{"formula": "P42/mnm IrO2(101) on Cmce Bi2TeO6(110)", "xc": "r2SCAN+rVV10", "minimum distance across the interface d_min [angstrom]": 1.98, "interface dipole potential [eV]": 0.829}
{"formula": "Pt3InSn", "sg": "R-3m", "case": "(0001) surface", "xc": "r²SCAN", "work function φ [eV]": 4.64}